Computed values

Compound & Space group & System & Functional & Result \\
\hline
CuInBrI3 & P1 & aluminum incorporated on the indium sublattice, 1 in 5 & HISS & computed largest gap near EF 3.155 eV; computed gap between the highest occupied and lowest unoccupied levels 3.155 eV \\
MoI3 & Pmmn & bromine incorporated on the iodine sublattice (site 2 of 4), 1 in 24 & RS-DDH & computed largest gap near EF 2.400 eV; computed gap between the highest occupied and lowest unoccupied levels 2.400 eV; net μ_spin per cell 0.000 μ_B; largest on-site spin moment 2.235 μ_B \\